DFT results

With Boltzmann equation in r²SCAN, we obtain for Co2CaSrN2 (Pmmm, #47) (temperature: 300) (remark: without scattering by spins) an orientation-averaged phonon thermal conductivity at 300 K from r²SCAN Boltzmann transport calculations of 29.81 W/mK, a lattice thermal conductivity along the least conductive direction at 300 K (r2SCAN) of 10.05 W/mK and a ratio of the largest to the smallest principal lattice thermal conductivity at 300 K calculated with r2SCAN of 6.7.
With Boltzmann equation in r²SCAN+rVV10, we obtain for Cd4SbP3 (Pc, #7) (temperature: 300) an orientation-averaged phonon thermal conductivity at 300 K from r²SCAN Boltzmann transport calculations of 0.85 W/mK, a lattice contribution to the thermal conductivity along the least conducting axis at 300 K, calculated by solving the BTE with the r²SCAN functional of 0.75 W/mK, a highest-to-lowest directional ratio of lattice thermal conductivity κl at 300 K obtained by solving the BTE with r2SCAN force constants of 1.29, an average phonon broadening relative to mode frequency at 300 K from the BTE with the r2SCAN functional of 2.98 % and a wave-like tunneling fraction of the lattice thermal conductivity at 300 K from the Boltzmann transport equation with r2SCAN of 16.37 %.
With Boltzmann equation in r²SCAN, we obtain for scheelite-type zirconium germanate (temperature: 300) an orientation-averaged phonon thermal conductivity at 300 K from r²SCAN Boltzmann transport calculations of 13.33 W/mK, a lattice thermal conductivity along the least conductive direction at 300 K (r2SCAN) of 9.60 W/mK, a highest-to-lowest directional ratio of lattice thermal conductivity κl at 300 K obtained by solving the BTE with r2SCAN force constants of 1.59, an average phonon broadening relative to mode frequency at 300 K from the BTE with the r2SCAN functional of 1.09 % and a wave-like tunneling fraction of the lattice thermal conductivity at 300 K from the Boltzmann transport equation with r2SCAN of 2.87 %.
Calculations on Sn6Cu6Pb3Sr3Ba6Sb2S32 (R3, #146) (temperature: 300) with Boltzmann equation in r²SCAN yield an orientation-averaged phonon thermal conductivity at 300 K from r²SCAN Boltzmann transport calculations of 0.41 W/mK, a lattice contribution to the thermal conductivity along the least conducting axis at 300 K, calculated by solving the BTE with the r²SCAN functional of 0.39 W/mK, a highest-to-lowest directional ratio of lattice thermal conductivity κl at 300 K obtained by solving the BTE with r2SCAN force constants of 1.16, a mean phonon Γ/ω (r2SCAN, 300 K) of 5.7 % and a r2SCAN coherence fraction κC/(κP + κC) at 300 K of 55 %.
Calculations on CeSn7O16 (P21/c) (temperature: 300) with Boltzmann equation in r²SCAN yield an orientation-averaged phonon thermal conductivity at 300 K from r²SCAN Boltzmann transport calculations of 6.26 W/mK, a lattice thermal conductivity along the least conductive direction at 300 K (r2SCAN) of 5.60 W/mK, a highest-to-lowest directional ratio of lattice thermal conductivity κl at 300 K obtained by solving the BTE with r2SCAN force constants of 1.24, an average phonon broadening relative to mode frequency at 300 K from the BTE with the r2SCAN functional of 1.55 % and a wave-like tunneling fraction of the lattice thermal conductivity at 300 K from the Boltzmann transport equation with r2SCAN of 19.58 %.
With Boltzmann equation in r²SCAN, we obtain for GaCdCs3O4 (P212121, #19) (temperature: 300) an orientation-averaged phonon thermal conductivity at 300 K from r²SCAN Boltzmann transport calculations of 0.69 W/mK, a lattice contribution to the thermal conductivity along the least conducting axis at 300 K, calculated by solving the BTE with the r²SCAN functional of 0.49 W/mK, a highest-to-lowest directional ratio of lattice thermal conductivity κl at 300 K obtained by solving the BTE with r2SCAN force constants of 2.22, a mean phonon Γ/ω (r2SCAN, 300 K) of 5.7 % and a r2SCAN coherence fraction κC/(κP + κC) at 300 K of 44 %.
With Boltzmann equation in r²SCAN, we obtain for ZnCo2O4 (zinc cobaltite) (Fd-3m, #227) (temperature: 300, grain: 1000) an orientation-averaged phonon thermal conductivity at 300 K from r²SCAN Boltzmann transport calculations of 57.82 W/mK, a lattice contribution to the thermal conductivity along the least conducting axis at 300 K, calculated by solving the BTE with the r²SCAN functional of 57.82 W/mK, a highest-to-lowest directional ratio of lattice thermal conductivity κl at 300 K obtained by solving the BTE with r2SCAN force constants of 1.00, an average phonon broadening relative to mode frequency at 300 K from the BTE with the r2SCAN functional of 0.32 %, a wave-like tunneling fraction of the lattice thermal conductivity at 300 K from the Boltzmann transport equation with r2SCAN of 1.17 % and an isotropically averaged lattice contribution to the thermal conductivity at 300 K for a crystallite size of 1000 nm (Boltzmann equation, r2SCAN functional) of 43.96 W/mK.
Calculations on HgAsP (C2221) (temperature: 300) with Boltzmann equation in r²SCAN+rVV10 yield an orientation-averaged phonon thermal conductivity at 300 K from r²SCAN Boltzmann transport calculations of 1.32 W/mK, a lattice contribution to the thermal conductivity along the least conducting axis at 300 K, calculated by solving the BTE with the r²SCAN functional of 1.20 W/mK, a highest-to-lowest directional ratio of lattice thermal conductivity κl at 300 K obtained by solving the BTE with r2SCAN force constants of 1.25, an average phonon broadening relative to mode frequency at 300 K from the BTE with the r2SCAN functional of 1.47 % and a wave-like tunneling fraction of the lattice thermal conductivity at 300 K from the Boltzmann transport equation with r2SCAN of 4.64 %.
Calculations on MgAgLuTe3 (R3m, #160) (temperature: 300) with Boltzmann equation in r²SCAN yield an orientation-averaged phonon thermal conductivity at 300 K from r²SCAN Boltzmann transport calculations of 1.04 W/mK, a lattice contribution to the thermal conductivity along the least conducting axis at 300 K, calculated by solving the BTE with the r²SCAN functional of 0.81 W/mK, a highest-to-lowest directional ratio of lattice thermal conductivity κl at 300 K obtained by solving the BTE with r2SCAN force constants of 1.44, an average phonon broadening relative to mode frequency at 300 K from the BTE with the r2SCAN functional of 7.97 % and a wave-like tunneling fraction of the lattice thermal conductivity at 300 K from the Boltzmann transport equation with r2SCAN of 11.01 %.
Calculations on BaSe2 (barium diselenide) (C2221, #20) (temperature: 300) with Boltzmann equation in r²SCAN+rVV10 yield an orientation-averaged phonon thermal conductivity at 300 K from r²SCAN Boltzmann transport calculations of 1.32 W/mK, a lattice contribution to the thermal conductivity along the least conducting axis at 300 K, calculated by solving the BTE with the r²SCAN functional of 1.19 W/mK, a highest-to-lowest directional ratio of lattice thermal conductivity κl at 300 K obtained by solving the BTE with r2SCAN force constants of 1.28, an average phonon broadening relative to mode frequency at 300 K from the BTE with the r2SCAN functional of 2.84 % and a wave-like tunneling fraction of the lattice thermal conductivity at 300 K from the Boltzmann transport equation with r2SCAN of 20.65 %.
With Boltzmann equation in r²SCAN, we obtain for Cu3TiTa3O11 (C2221) (temperature: 300) an orientation-averaged phonon thermal conductivity at 300 K from r²SCAN Boltzmann transport calculations of 2.31 W/mK, an average phonon broadening relative to mode frequency at 300 K from the BTE with the r2SCAN functional of 3.42 % and a wave-like tunneling fraction of the lattice thermal conductivity at 300 K from the Boltzmann transport equation with r2SCAN of 33.21 %.
With Boltzmann equation in r²SCAN+rVV10, we obtain for wurtzite beryllium telluride (P63mc, #186) (temperature: 300) an orientation-averaged phonon thermal conductivity at 300 K from r²SCAN Boltzmann transport calculations of 64.53 W/mK, a κ_lat along the lowest-conductivity axis (T = 300 K, r2SCAN+rVV10) of 61.5 W/mK, a highest-to-lowest directional ratio of lattice thermal conductivity κl at 300 K obtained by solving the BTE with r2SCAN force constants of 1.07, an average phonon broadening relative to mode frequency at 300 K from the BTE with the r2SCAN functional of 0.22 % and a wave-like tunneling fraction of the lattice thermal conductivity at 300 K from the Boltzmann transport equation with r2SCAN of 0.03 %.
Calculations on ScBiTeO6 (P212121, #19) (temperature: 300) with Boltzmann equation in r²SCAN yield an orientation-averaged phonon thermal conductivity at 300 K from r²SCAN Boltzmann transport calculations of 2.45 W/mK, a lattice contribution to the thermal conductivity along the least conducting axis at 300 K, calculated by solving the BTE with the r²SCAN functional of 2.29 W/mK, a highest-to-lowest directional ratio of lattice thermal conductivity κl at 300 K obtained by solving the BTE with r2SCAN force constants of 1.19, an average phonon broadening relative to mode frequency at 300 K from the BTE with the r2SCAN functional of 1.98 % and a wave-like tunneling fraction of the lattice thermal conductivity at 300 K from the Boltzmann transport equation with r2SCAN of 18.18 %.
Calculations on BeMgTe2 (I-42d, #122) (temperature: 300) with Boltzmann equation in r²SCAN+rVV10 yield an orientation-averaged phonon thermal conductivity at 300 K from r²SCAN Boltzmann transport calculations of 15.40 W/mK, a κ_lat along the lowest-conductivity axis (T = 300 K, r2SCAN+rVV10) of 14.2 W/mK, a highest-to-lowest directional ratio of lattice thermal conductivity κl at 300 K obtained by solving the BTE with r2SCAN force constants of 1.13, an average phonon broadening relative to mode frequency at 300 K from the BTE with the r2SCAN functional of 0.48 % and a wave-like tunneling fraction of the lattice thermal conductivity at 300 K from the Boltzmann transport equation with r2SCAN of 0.72 %.
With Boltzmann equation in r²SCAN, we obtain for NbCuLi2Se2S2 (Cmm2, #35) (temperature: 300) an orientation-averaged phonon thermal conductivity at 300 K from r²SCAN Boltzmann transport calculations of 4.41 W/mK, a lattice thermal conductivity along the least conductive direction at 300 K (r2SCAN) of 2.32 W/mK, a ratio of the largest to the smallest principal lattice thermal conductivity at 300 K calculated with r2SCAN of 3.6, a mean phonon Γ/ω (r2SCAN, 300 K) of 3.6 % and a wave-like tunneling fraction of the lattice thermal conductivity at 300 K from the Boltzmann transport equation with r2SCAN of 1.85 %.
Calculations on InP8N14 (Pmm2, #25) (temperature: 300) with Boltzmann equation in r²SCAN yield an orientation-averaged phonon thermal conductivity at 300 K from r²SCAN Boltzmann transport calculations of 22.88 W/mK, a mean phonon Γ/ω (r2SCAN, 300 K) of 0.6 % and a wave-like tunneling fraction of the lattice thermal conductivity at 300 K from the Boltzmann transport equation with r2SCAN of 1.41 %.